- NbO₁₀SbTa₂ [Pm]: PBEsol (remark: doubtful: the cell and its end members may not have kept one structure) ΔE_mix vs. Pmc21 TaNbO₅ and Pmc21 TaSbO₅ 62.09 meV per atom